DFT results

1. GdSi on CdZnTe2(110): r²SCAN energy per unit interface area 0.08 J m⁻²
2. PdAs2/β-Ga2O3(-201) Schottky contact: r²SCAN energy per unit interface area 1.66 J m⁻²
3. NbZn3/AlN(000-1) Schottky contact: r²SCAN energy per unit interface area 1.93 J m⁻²
4. Y2C/Ge(110) Schottky contact: r²SCAN energy per unit interface area -0.86 J m⁻²
5. RhGa/AlGaSb2(001) Schottky contact: r²SCAN energy per unit interface area 0.59 J m⁻²
6. Mo5Si3 on Si(111), with segregated Sc: r²SCAN energy per unit interface area 0.80 J m⁻²
7. ScSb on GaSb(110): r²SCAN energy per unit interface area 0.67 J m⁻²
8. ScAg/4H-SiC(0001) Schottky contact: r²SCAN energy per unit interface area 0.97 J m⁻²